{"formula": "MgGePBi", "sg": "R3m", "xc": "PET-MAD-S 1.6 (machine-learned potential)", "volume per atom [Å³ per atom]": 26.5}